- IrBaP in Cmce, No. 64: r²SCAN E_form -1.1 eV per atom
- Ni2LiP2 in I4/mmm, No. 139, Va_P[0], 25-atom cell, μ_i = μ_i(pure element): HSE06 (remark: doubtful: it includes the strain energy of another functional's geometry) energy of formation 2.4 eV